DFT results

[rev-vdW-DF2] monoclinic AlB₃N₂P₂ (Cm, monoclinic), two-dimensional structure, 1 ML: energy of cleavage = 0.37 J/m²
[BEEF-vdW] FeCo2Ni (P4/mmm): near-Fermi-level density of states (DOS, window half-width ≈ 0.4 eV) = 0.927 states/eV per atom, DOS spin polarization near E_F = -52.00 %, largest atomic spin magnetic moment = 2.624 μB
[r2SCAN+D3(BJ)] R-Nb2O5 (C2/m), (010) surface, 3.8 Å film: ionisation energy = 7.01 eV [measured: Nb2O5 (phase not stated): ionisation energy = 7.79 eV]
[DFT-r2SCAN] tetragonal HgZnPd₁₂Fe₂ (I4/mmm, tetragonal): ρ = 11.50 g cm⁻³, mean distance to the closest neighbouring atom = 2.714 Å, unit cell dimension a = 5.555 Å, c = 15.49 Å, average distance d_avg from Zn to the 12 nearest atoms = 2.788 Å, average distance d_avg from Hg to the 12 nearest atoms = 2.814 Å
[MS-B86bl] tetragonal SnZnCdSe₄ (I4̄, tetragonal): computed largest energy gap near the Fermi level = 1.206 eV, computed occupied-unoccupied gap = 1.206 eV
[PET-OMAD-S (machine-learned potential)] AgCuTl2Cl6 (I4/mmm), Pb substituting for Tl, 1 in 8: substitution energy = -0.63 eV
[MACE-MPA-0 (machine-learned potential)] Ti2Ni2CuAl5 (P4/mbm) (remark: without LO-TO splitting): top zone-centre optical mode = 409 cm⁻¹
[DFT-r2SCAN] monoclinic ZnCd₅S₂Se₄ (Cm, monoclinic), As_{Se} (site 3 of 4), sublattice concentration 1/12: substitution energy = 2.28 eV
[optB88-vdW] Zr5AgIn4 (P4/mmm), (110) surface, 8.8 Å film: near-Fermi-level density of states (DOS, window half-width ≈ 0.2 eV) = 1.103 states/eV per atom
[rVV10] Mg2Ag3In (P-3m1), (10-10) surface, 16.2 Å film: WF = 3.94 eV
[DFT (LDA)] RbMgIrCl6 (P312), (11-20) surface, 6.3 Å film: ionisation energy = 6.32 eV
[PBEsol+D3] triclinic Ga₄GeSiO₁₀ (P1̄, triclinic), neutral Hᵢ, 32 atoms/cell: computed largest energy gap near the Fermi level = 2.670 eV, computed occupied-unoccupied gap = 0.000 eV